First-principles data

At the DFT (r2SCAN) level, a neutral carbon antisite on the silicon site (site 2 of 4) in orthorhombic Si6C5Ge in Pmm2, #25 (48-atom cell, from the pure elements) shows a formation enthalpy of 2.62 eV.
According to PW91, orthorhombic CuGaS2 in Pmn21, #31 has an average DOS within approximately ±0.2 eV of the Fermi level of 0.024 states/eV per atom.